| compound | symmetry | system | theory | remark | result |
|---|---|---|---|---|---|
| cubic Fr2LiInCl6 | Fm-3m, cubic | neutral Kr_{i} center, relative to the pure elements, supercell of 40 atoms | GGA-PBEsol | - | formation energy 2.59 eV |
| tetragonal BaMgIn3(100) slab | I-4m2, tetragonal | slab thickness = 9.5 Å | PET-OMat-S (machine-learned potential) | - | surface energy 0.55 J/m² |
| monoclinic Bi8Te9S3 | Pm, monoclinic | - | r2SCAN+D3(BJ) | - | volume 33.4 Å³ per atom |
| tetragonal TaNiGa(100) slab | I4mm, tetragonal | slab thickness = 11.4 Å | GGA-PBEsol | - | surface energy 2.63 J/m² |
| hexagonal Ti3Ir2NiAl3 | P-62m, hexagonal | Si_{Al} center, 1 out of 9 | r2SCAN+SOC | doubtful: it includes the strain energy of another functional's geometry | substitution energy -0.15 eV |
| tetragonal Ca2Cu4GaSi3 | P-4m2, tetragonal | neutral Ca_{Cu} center (site 1 of 3), periodic cell with 30 atoms | r²SCAN | - | mean outward shift of the defect site's first shell of neighbours 0.295 Å; largest shift of a host atom 0.296 Å |
| Y2ScRh3 | P4/mmm | Mg substituting for Sc, 1 in 4 | GGA-PBEsol | - | substitution energy 0.87 eV |
| orthorhombic Au2Ag5Al | Pbam, orthorhombic | neutral V_{Au} center, periodic cell with 32 atoms | r2SCAN+D3(BJ) | - | density of states within about 0.4 eV of the Fermi level 0.269 states/eV per atom |
| B11 TiAg | - | Na_{Ti} center, 1 out of 16 | vdW-DF2 | - | density of states within about 0.4 eV of the Fermi level 0.669 states/eV per atom |
| orthorhombic scandium vanadate (ScVO4) | Cmcm, orthorhombic | - | HSE06+BSE | - | binding energy of the lowest direct exciton 0.963 eV; energy of the lowest bright exciton 3.900 eV; onset of strong absorption (10 per μm) 3.814 eV; reflectance at 589 nm 13.73 %; refractive index at 589 nm 2.177 |
| orthorhombic MgCdSe2 | Pmc21, orthorhombic | In_{Cd} center, 1 out of 8 | HSE | - | calculated widest gap near the Fermi level 2.149 eV; calculated gap between filled and empty levels 0.000 eV |
| orthorhombic Mn5FeCo6(010) slab | Cmmm, orthorhombic | slab thickness = 17.9 Å | PET-OMat-S (machine-learned potential) | - | surface energy 2.40 J/m² |
| tetragonal Nb2Co(101) slab | I4/mcm, tetragonal | slab thickness = 9.6 Å | HSE | - | density of states within about 0.2 eV of the Fermi level 0.741 states/eV per atom |
| tetragonal La2Cu4Ge3As | P4mm, tetragonal | Zn_{Ge} center (site 1 of 3), 1 out of 9 | HSEsol | - | density of states within about 0.4 eV of the Fermi level 0.223 states/eV per atom |
| cubic CaYAuAg(110) slab | F-43m, cubic | slab thickness = 7.6 Å | rMS-RPBEl | doubtful | density of states within about 0.2 eV of the Fermi level 0.728 states/eV per atom |
| VPtSe3Te | - | I_{Se} center (site 3 of 3) in a sheet, 5.56% I-doped | GGA-PBEsol | - | density of states within about 0.4 eV of the Fermi level 0.465 states/eV per atom; spin polarisation near the Fermi level 17.46 %; net spin moment of the cell 3.763 μB; largest spin moment on one atom 0.699 μB |